Simulation summary

a-GaZnO (Ga:Zn = 1:2), O atom (bonded to 1 Ga and 2 Zn; to 1 Ga and 3 Zn without the defect; 2.80 Å from the defect) at interstitial H (charge +1; as a hydroxyl; nearest metals Zn at 2.4 Å, Zn at 2.5 Å, Ga at 2.6 Å, Zn at 2.7 Å and Ga at 3.4 Å); LAK on r2SCAN geometries (remark: such values missed their lab check; a learned potential made the glass; includes a lasting rearrangement of the glass); ¹⁷O quadrupole coupling constant (C_Q): -3.34 MHz